First-principles data

| crystal | space group | system | experimental value | functional | remark | result |
|---|---|---|---|---|---|---|
| Ne | Fm-3m | at 4 GPa | Ne (solid, Fm-3m) at ambient pressure: electron mass = 0.5 m_e (from Wannier series of CH3I impurity, impurity exciton spectra) | HSE06+D3 | - | average electron effective mass 0.71 m_e |
| monoclinic C₄O₂Te₄ | P2₁/c, monoclinic | - | - | rVV10 | - | V/N 22 Å³/atom |
| hexagonal AuCu₂Sn₃ | P6₃/mmc, hexagonal | - | - | r2SCAN | - | E_form -0.1 eV per atom |
| Y4Hf3Zr3O18 | Cm | at 7.5 GPa | - | MS2 | doubtful | average electron effective mass 0.89 m_e |